Calculated properties

When AuGaSTe(11-20) (#160) (8.5 Å film) is calculated with DFT (PBE), the surface energy σ is 0.07 J m-2.

When the (010) surface plane of titanium iridium oxide (TiIrO4) (#14) (9.2 Å film) is calculated with SevenNet-l3i5 (machine-learned potential), the surface energy σ is 1.22 J m-2.

We ran r²SCAN+D3(BJ)-ATM on the (100) surface plane of scandium ruthenium carbide (Sc3RuC4) (#71) (6.6 Å film) (remark: doubtful: it includes the strain energy of another functional's geometry) and found that its surface energy σ is 2.46 J m-2.

We ran DFT-LDA on the (11-20) surface of MgPb (R-3m) (8.9 Å film) and found that its surface energy σ is 0.66 J m-2.

We ran r2SCAN meta-GGA on intermetallic MnFePtNi(11-20) (#160) (8.0 Å film) (remark: not the ground state; doubtful: it includes the strain energy of another functional's geometry) and found that its surface energy σ is 2.01 J m-2.

We ran DFT (PBEsol) on B20 NiSi(001) (6.7 Å film) and found that its surface energy σ is 1.12 J m-2.

When ordered Ga0.2Al0.8P(100) (#44) (7.7 Å film) is calculated with revPBE+D3(BJ) (remark: doubtful: it includes the strain energy of another functional's geometry), the surface energy σ is 1.25 J m-2.

We ran PET-OMAD-S (machine-learned potential) on the (10-10) surface of wurtzite ZnO (P63mc) (5.6 Å film) and found that its surface energy σ is 0.92 J m-2.